Within r²SCAN, Sr2Fe2O5 in Ima2 is found to have a ΔHf of -2.40 eV/atom. Measurements on it find a formation enthalpy of -509.6 kcal/mol (298 K).